* HfZrO4 (#7), under uniaxial strain of -2% in the [010] direction: LDA volume 11 Å3/atom
* PbBi (C2/m), +0.8% biaxial strain in the (001) plane: PET-OMAD-S (machine-learned potential) (remark: doubtful: it relaxed to a cell whose proportions differ from the given one's by over 8%) volume 33 Å3/atom
* CdHg3Zn2Te6 (#156): r²SCAN (remark: doubtful: the gap is so narrow that the bands may be inverted) reciprocal of the direction-averaged inverse hole effective mass 0.079 m₀
* SnSi4 (#8): WC theoretical band gap 0.2 eV
* SnSi5C6 (#156), under uniaxial strain of +2% in the [0001] direction: PBE volume 12 Å3/atom
* MgZn3O4 (#25), under uniaxial strain of +1.6% in the [100] direction, other dimensions fixed: PBE+U electron effective mass m* 0.25 m₀
* CdIn2Se4 (P-42m): PBEsol reciprocal of the direction-averaged inverse hole effective mass 0.743 m₀
* cotunnite-type CaH2, under biaxial strain of -1.6% in the (010) plane: PBE (remark: doubtful) reciprocal of the direction-averaged inverse hole effective mass 2.554 m₀